Calculated properties

crystal; space group; functional; remark; bulk modulus [GPa]; measured
fergusonite NbLaO4; C2/c; SevenNet-0 (machine-learned potential); doubtful: this method may have relaxed the cell to another structure than the given one; 106; bulk modulus = 111 GPa
ordered Cd0.75Hg0.25S; P-43m; PET-OMAD-S (machine-learned potential); -; 60; -